First-principles data

With PET-OMAD-S (machine-learned potential), we obtain for Al$_2$InSb$_3$ (space group Pmn2$_1$) a Debye temperature from elastic constants of 239.7 K.